We ran PBEsol on a neutral Ge vacancy in PbGe (F-43m) (32-atom cell) and found that its mean outward shift of the defect site's first shell of neighbours is -0.483 Å and its largest shift of a host atom is 0.483 Å.
When a neutral Se vacancy (site 3 of 3) in Sb4Te3Se3 (P1) (30-atom cell) is calculated with LDA, the mean outward shift of the defect site's first shell of neighbours is -0.064 Å and the largest shift of a host atom is 0.373 Å.
We ran PBE+D3(BJ) on a neutral S vacancy (next to 3 Mo) in MoTaS4 (P-6m2) (24-atom cell) and found that its mean outward shift of the defect site's first shell of neighbours is -0.018 Å and its largest shift of a host atom is 0.061 Å.
When a neutral O vacancy (site 1 of 4) in GeSiO4 (P21) (24-atom cell) is calculated with PBEsol, the mean outward shift of the defect site's first shell of neighbours is -0.286 Å and the largest shift of a host atom is 0.562 Å.
When a neutral Hf vacancy in CaHfAs2 (R-3m) (under -0.5% of biaxial strain in the (0001) plane ({111} on the underlying cubic axes), 28-atom cell) is calculated with PBEsol, the mean outward shift of the defect site's first shell of neighbours is -0.033 Å and the largest shift of a host atom is 0.069 Å.
We ran PBEsol on a neutral gallium-on-indium antisite defect (site 1 of 4) in monoclinic In4GaAs4Sb (Cm) (30 atoms per supercell) and found that its mean outward shift of the defect site's first shell of neighbours is -0.133 Å and its largest shift of a host atom is 0.153 Å.
When a neutral lithium-on-beryllium antisite defect in cubic LiBeIrCu (F-43m) (32 atoms per supercell) is calculated with r2SCAN, the mean outward shift of the defect site's first shell of neighbours is 0.053 Å and the largest shift of a host atom is 0.073 Å.
When a neutral tantalum-on-niobium antisite defect in hexagonal Zr2TaNbN4 (P-6m2) (32 atoms per supercell) is calculated with PBE, the mean outward shift of the defect site's first shell of neighbours is -0.013 Å and the largest shift of a host atom is 0.014 Å.
When a neutral vacancy on the arsenic sublattice in indium monoarsenide (InAs) (32 atoms per supercell) is calculated with PBEsol, the mean outward shift of the defect site's first shell of neighbours is -0.310 Å and the largest shift of a host atom is 0.310 Å.
We ran PBEsol on a neutral niobium-on-strontium antisite defect in tetragonal Sr2RuNbO6 (I4/m) (30 atoms per supercell) and found that its mean outward shift of the defect site's first shell of neighbours is -0.090 Å and its largest shift of a host atom is 1.038 Å.
We ran PBEsol on a neutral vacancy on the nitrogen sublattice (next to 3 Ge and 1 Mg) in rhombohedral magnesium germanium nitride (MgGeN2) (R3m) (28 atoms per supercell) and found that its mean outward shift of the defect site's first shell of neighbours is -0.007 Å and its largest shift of a host atom is 0.057 Å.
We ran rev-vdW-DF2 on a neutral tellurium-on-molybdenum antisite defect in hexagonal WMoTe4 (P-6m2) (24 atoms per supercell) and found that its mean outward shift of the defect site's first shell of neighbours is 0.288 Å and its largest shift of a host atom is 0.662 Å.
We ran PBE on a neutral Sn vacancy (site 1 of 2) in MgCdSn2O6 (R3) (40-atom cell) and found that its mean outward shift of the defect site's first shell of neighbours is 0.279 Å and its largest shift of a host atom is 0.460 Å.
When a neutral vacancy on the nitrogen sublattice in indium mononitride (InN) (36 atoms per supercell) is calculated with LDA, the mean outward shift of the defect site's first shell of neighbours is -0.062 Å and the largest shift of a host atom is 0.076 Å.
We ran r2SCAN on a neutral O vacancy (next to 1 Mg and 3 Zr) in Mg2Zr3O8 (P63mc) (26-atom cell) and found that its mean outward shift of the defect site's first shell of neighbours is -0.022 Å and its largest shift of a host atom is 0.136 Å.
We ran r2SCAN on a neutral vacancy on the nitrogen sublattice in trigonal Ta2CN (P3m1) (36 atoms per supercell) and found that its mean outward shift of the defect site's first shell of neighbours is -0.084 Å and its largest shift of a host atom is 0.304 Å.
We ran PBEsol on a neutral aluminum-on-phosphorus antisite defect in monoclinic GaAl3PAs3 (Pm) (32 atoms per supercell) and found that its mean outward shift of the defect site's first shell of neighbours is 0.155 Å and its largest shift of a host atom is 0.204 Å.
We ran PBEsol on a neutral vacancy on the nitrogen sublattice (next to 4 B) in orthorhombic AlB2N2P (Imm2) (30 atoms per supercell) and found that its mean outward shift of the defect site's first shell of neighbours is 0.236 Å and its largest shift of a host atom is 0.342 Å.
We ran PBEsol on a neutral vacancy on the barium sublattice (10-fold site) in rhombohedral Ba3TiMoO8 (R3m) (26 atoms per supercell) and found that its mean outward shift of the defect site's first shell of neighbours is 0.034 Å and its largest shift of a host atom is 0.151 Å.
When a neutral vacancy on the sulfur sublattice (next to 3 Ta) in hexagonal TaWS4 (P-6m2) (24 atoms per supercell) is calculated with PBE+D3(BJ), the mean outward shift of the defect site's first shell of neighbours is 0.141 Å and the largest shift of a host atom is 0.299 Å.
We ran PBE+D3(BJ) on a neutral vacancy on the tellurium sublattice (next to 3 Ga) in trigonal InGaSeTe (P3m1) (32 atoms per supercell) and found that its mean outward shift of the defect site's first shell of neighbours is -0.243 Å and its largest shift of a host atom is 0.250 Å.
We ran PBE on a neutral nickel-on-zirconium antisite defect in cubic Laves phase ZrNi2 (24 atoms per supercell) and found that its mean outward shift of the defect site's first shell of neighbours is -0.049 Å and its largest shift of a host atom is 0.351 Å.
When a neutral vacancy on the selenium sublattice in trigonal Hg3Zn3Se3Te2S (P31m) (36 atoms per supercell) is calculated with r2SCAN, the mean outward shift of the defect site's first shell of neighbours is -0.266 Å and the largest shift of a host atom is 2.191 Å.
When a neutral vacancy on the yttrium sublattice in rock-salt yttrium monoantimonide (Fm-3m) (32 atoms per supercell) is calculated with PBEsol, the mean outward shift of the defect site's first shell of neighbours is -0.045 Å and the largest shift of a host atom is 0.045 Å.